Formula; Symmetry; Functional; Average DOS within approximately ±0.2 eV of the Fermi level [states/eV per atom]
Os2B3; P63/mmc; LDA; 0.153